* Mg3 S5 Se1 Zn3 (010) (Cm), 11.8 Å film: HSE12 calculated minimum direct energy gap 4.052 eV
* cesium selenide, thin film exposing the (010) face, about 10 Å thick, with Tl for the outermost Cs: LDA calculated minimum direct energy gap 1.939 eV
* BaZnSi (P63/mmc), (11-20) surface, 8.6 Å film: HSE06 calculated minimum direct energy gap 0.427 eV
* Ag2 Sr1 Te2 (11-20) (P-3m1), 11.6 Å film: vdW-DF-C09 calculated minimum direct energy gap 1.226 eV
* Cd2 Hg1 Te3 (010) (Cmc2_1), 11.9 Å film: PBEsol calculated minimum direct energy gap 0.935 eV
* Pb5 S2 Se1 Te2 (010) (C2/m), 4.4 Å film: LDA calculated minimum direct energy gap 1.377 eV
* Ca5Se4Te (I4/m): HSE12+SOC calculated minimum direct energy gap 3.450 eV
* dibarium trisilicate (P2_1/c): PBEsol+D3(BJ) calculated minimum direct energy gap 4.605 eV